DFT results

Task: estimate the HSE06 on r2SCAN+rVV10 geometries result for a free-standing (001) film of 6 cation layers cut from polar orthorhombic (Pca21) ZrO2 (polar axis c, at +1.5% biaxial strain, with 1 × (OH⁻ added on the positive face and H⁺ added on the negative face) per 27 Å² cell) (remark: this method missed its lab check; sensitive to the arrangement of H; the k-mesh can miss a band edge).
Answer: ionisation energy I from bulk Ev at the surface with positive bound charge 7.53 eV and IE from the bulk valence band edge (P⁻ face) 7.27 eV